First-principles data

formula & space group & method & V/N [A^3/atom] \\
\hline
In2AlAsSb2 & Imm2 & SevenNet-0+D3(BJ) (machine-learned potential) & 30.5 \\